First-principles data

According to PET-MAD-S 1.6 (machine-learned potential), rhombohedral HfTeF2 (R3m) has a formation energy of -2.60 eV per atom.
According to r²SCAN+rVV10, tetragonal Cs2FeGeTe4 (I-42m) has a formation energy of -0.61 eV per atom.
At the optB88-vdW level, half-Heusler TiCoSb (-2% axial strain in the [110] direction) shows an atomic volume of 16.9 Å^3/atom.
According to r²SCAN+D3(BJ), monoclinic PoSe2 (C2/m) has an atomic volume of 29.3 Å^3/atom.
At the SevenNet-l3i5 (machine-learned potential) level, La3Y2Ta2O12 (Cm) shows a K0 of 139 GPa.
At the PBEsol level, rhombohedral Ga2Al3P2Sb3 (R3m) (pressure: 6 GPa) shows a minimum optical phonon frequency ω_min at the Γ point (imaginary modes negative) of 29.82 cm⁻¹.
At the HSE12 level, monoclinic La3P2 (C2/m) shows a near-Fermi-level density of states (DOS, window half-width ≈ 0.4 eV) of 0.478 states/eV per atom.
At the MS-B86bl level, hexagonal CuAg4In3 (P-6m2) (remark: doubtful: it includes the strain energy of another functional's geometry) shows a formation energy of 0.11 eV per atom.
According to PBEsol, tetragonal BeCdSe2 (P-4m2) (+0.5% equibiaxial strain in (001)) has an atomic volume of 22.1 Å^3/atom.
At the PET-OMAD-S (machine-learned potential) level, orthorhombic Ti2TaMo3 (Cmm2) shows an atomic volume of 15.8 Å^3/atom.
According to r²SCAN, rhombohedral ZnAg (R-3m) (fixed AuAg cell) has a near-Fermi-level density of states (DOS, window half-width ≈ 0.2 eV) of 0.278 states/eV per atom, a mean Fermi velocity ⟨vF⟩ of 12.68 10⁵ m/s, a direction-averaged ωp of 8.850 eV, a bare in-plane plasma frequency ωp,ab of 8.735 eV, an ωp ∥ c of 9.076 eV and a direction-averaged resistivity scaling figure of merit (ρ0λ) of 8.912 10⁻¹⁶ Ω m².
At the HSE06 level, cubic Sc3GaO (Pm-3m) shows a near-Fermi-level density of states (DOS, window half-width ≈ 0.2 eV) of 0.475 states/eV per atom.
According to PBEsol, rhombohedral LiBiTe2 (R-3m) has a formation energy of -0.52 eV per atom.
At the PET-OMat-S (machine-learned potential) level, Sc2MoSi5 (I4mm) shows an atomic volume of 15.5 Å^3/atom.
According to SevenNet-l3i5 (machine-learned potential), tetragonal CaGaP (P4/nmm) has an atomic volume of 23.1 Å^3/atom.
At the optB86b-vdW+U level, rhombohedral CaIrGe2 (R-3m) shows a calculated E_gap of 0.00 eV.
According to OFR2, tetragonal TiCoSi (P4/nmm) has a near-Fermi-level density of states (DOS, window half-width ≈ 0.4 eV) of 0.694 states/eV per atom.
According to DD-PBE0, β-KrF2 (P42/mnm) (pressure: 1 GPa) has a calculated direct band gap of 7.272 eV.
At the MACE-MPA-0 (machine-learned potential) level, trigonal Y3As2Bi (P-3m1) shows an atomic volume of 26.9 Å^3/atom.
At the PBEsol level, monoclinic YScZn4 (C2/m) shows a K0 of 76 GPa.
According to r²SCAN, tetragonal HfZr3V4Ge4 (I4mm) has an atomic volume of 16.7 Å^3/atom.
At the PET-MAD-S 1.6 (machine-learned potential) level, Ba4SbP (Cmcm) shows an atomic volume of 39.1 Å^3/atom.
At the r²SCAN level, rhombohedral InNiF6 (R-3) (-1.5% axial strain in the [0001] direction) shows a minimum optical phonon frequency ω_min at the Γ point (imaginary modes negative) of 138.8 cm⁻¹.
According to optPBE-vdW, monoclinic HfSnSe4 (C2/m) has an atomic volume of 27.2 Å^3/atom.